monoclinic ZrO2 (P21/c), F on O's site, site 4e at 0.43 0.17 0.66, in the growth that favours it most by r²SCAN with HSE06 band edges (remark: further charges may be stable) → formation energy for E_F in the middle of the band gap -1.70 eV